| Compound | Case | Method | Harmonic wavenumber (mode 1 of 6 in ascending order) [cm-1] | Harmonic wavenumber (mode 2 of 6 in ascending order) [cm-1] | Harmonic wavenumber (mode 3 of 6 in ascending order) [cm-1] | Harmonic wavenumber (mode 4 of 6 in ascending order) [cm-1] | Harmonic wavenumber (mode 5 of 6 in ascending order) [cm-1] | Harmonic wavenumber (mode 6 of 6 in ascending order) [cm-1] |
|---|---|---|---|---|---|---|---|---|
| gaseous LaF3 | name: lanthanum trifluoride | ωB97X-D3(BJ) | 52 | 122 | 124 | 515 | 515 | 527 |